{"formula": "Ir(111) (clean surface)", "case": "surface Ir atom (bonded to 9 Ir, and to Co of the adsorbate; level with the adsorbate-free surface's top heavy atom) beside intact adsorbed CoCp(CO)2, adsorbate coverage of 0.98 per nm²", "xc": "r2SCAN+rVV10", "remark": "partly dissociated, with a bond stretched by over 18%; at best metastable, as a reacted form is lower", "lower end of the Ir–Ir bond-length range [Å]": 2.69, "d_max(Ir–Ir) [Å]": 2.75, "surface–adsorbate Ir–Co bond length [Å]": 2.98}